Lu2Co12P7 (P-6): calculated and measured properties

### Net moment
| source | value | notes |
|---|---|---|
| PBE | 0.229 μB/atom | calculated |
| r2SCAN | 0.302 μB/atom | calculated |
| measured | 0.19 μB | saturation moment per atom |